{"compound": "aqueous-phase [Pd(C3H4N2)2(H2O)2]2+", "system": "square planar, singlet, ligand bound by 2 ring N, protonated at ring N ×2; ligand, in any protonation state: pyrazole", "method": "B3LYP-D4/C-PCM with no outer waters", "r(O–H) for the most positive H [angstrom]": 0.975, "ZPE correction [kJ mol⁻¹]": 521.8, "CN_Pd": 4}
{"compound": "[Sn(H3SiO4)2(OH)2(H2O)2](aq)", "system": "octahedral, singlet, ligand bound by 2 O, protonated at O ×6; ligand, in any protonation state: silicate", "method": "B3LYP-D4/C-PCM with no outer waters", "r(O–H) for the most positive H [angstrom]": 0.973, "ZPE correction [kJ mol⁻¹]": 453.6, "CN_Sn": 6}
{"compound": "aqueous [Pt(SO4)(OH)(H2O)2]⁻", "system": "square planar, singlet, ligand bound by 1 sulfuryl O; ligand, in any protonation state: sulfate", "method": "B3LYP-D4/C-PCM with no outer waters", "r(O–H) for the most positive H [angstrom]": 0.974, "ZPE correction [kJ mol⁻¹]": 214.4, "CN_Pt": 4}
{"compound": "[Ce(C4H5NO4)(H2O)6]⁺ cation in water", "system": "tricapped trigonal prismatic, doublet, ligand bound by 1 amine N and 2 carboxyl O; ligand, in any protonation state: L-aspartate", "method": "B3LYP-D4/C-PCM with no outer waters", "r(O–H) for the most positive H [angstrom]": 0.970, "ZPE correction [kJ mol⁻¹]": 633.2, "CN_Ce": 9}
{"compound": "aqueous-phase [Zr(H3SiO4)2(H2O)6]2+", "system": "dodecahedral, singlet, ligand bound by 2 O, protonated at O ×6; ligand, in any protonation state: silicate", "method": "B3LYP-D4/C-PCM with no outer waters", "r(O–H) for the most positive H [angstrom]": 0.970, "ZPE correction [kJ mol⁻¹]": 648.5, "CN_Zr": 8}
{"compound": "[Ru(H2PO4)(OH)3(H2O)2](aq)", "system": "octahedral, triplet, ligand bound by 1 phosphoryl O, protonated at phosphoryl O ×2; ligand, in any protonation state: phosphate", "method": "B3LYP-D4/C-PCM with no outer waters", "r(O–H) for the most positive H [angstrom]": 0.973, "ZPE correction [kJ mol⁻¹]": 343.2, "CN_Ru": 6}
{"compound": "aqueous-phase [Rh(CH3N5)(OH)(H2O)4]2+", "system": "octahedral, singlet, ligand bound by 1 ring N, protonated at ring N; ligand, in any protonation state: 5-aminotetrazolate", "method": "B3LYP-D4/C-PCM with no outer waters", "r(O–H) for the most positive H [angstrom]": 0.975, "ZPE correction [kJ mol⁻¹]": 481.0, "CN_Rh": 6}
{"compound": "Cu(C10H12N2O8)(OH)³⁻ (aq)", "system": "distorted octahedral, doublet, ligand bound by 2 amine N and 3 carboxyl O; ligand, in any protonation state: ethylenediaminetetraacetate", "method": "B3LYP-D4/C-PCM with no outer waters", "r(O–H) for the most positive H [angstrom]": 0.967, "ZPE correction [kJ mol⁻¹]": 651.6, "CN_Cu": 6}
{"compound": "[Hf(C6H5O3)(OH)3(H2O)](aq)", "system": "distorted octahedral, singlet, ligand bound by 1 carbonyl O and 1 phenolic O; ligand, in any protonation state: maltolate", "method": "B3LYP-D4/C-PCM with no outer waters", "r(O–H) for the most positive H [angstrom]": 0.971, "ZPE correction [kJ mol⁻¹]": 425.0, "CN_Hf": 6}
{"compound": "[Ni(C10H13N2O8)]⁻ in aqueous solution", "system": "distorted octahedral, triplet, ligand bound by 2 amine N and 4 carboxyl O, protonated at carboxyl O; ligand, in any protonation state: ethylenediaminetetraacetate", "method": "B3LYP-D4/C-PCM with no outer waters", "r(O–H) for the most positive H [angstrom]": 0.978, "ZPE correction [kJ mol⁻¹]": 658.0, "CN_Ni": 6}
{"compound": "[Ge(C2H4O2)(OH)3]⁻ in aqueous solution", "system": "trigonal bipyramidal, singlet, ligand bound by 2 alcohol O; ligand, in any protonation state: ethylene glycol", "method": "B3LYP-D4/C-PCM with no outer waters", "r(O–H) for the most positive H [angstrom]": 0.969, "ZPE correction [kJ mol⁻¹]": 275.2, "CN_Ge": 5}
{"compound": "aqueous [Fe(C2H8N2)(OH)(H2O)3]⁺", "system": "distorted octahedral, quintet, ligand bound by 2 amine N; ligand, in any protonation state: ethylenediamine", "method": "B3LYP-D4/C-PCM with no outer waters", "r(O–H) for the most positive H [angstrom]": 0.970, "ZPE correction [kJ mol⁻¹]": 518.9, "CN_Fe": 6}
{"compound": "[Fe(C2H3O2)(OH)(H2O)4](aq)", "system": "octahedral, quintet, ligand bound by 1 carboxyl O; ligand, in any protonation state: acetate", "method": "B3LYP-D4/C-PCM with no outer waters", "r(O–H) for the most positive H [angstrom]": 0.970, "ZPE correction [kJ mol⁻¹]": 414.9, "CN_Fe": 6}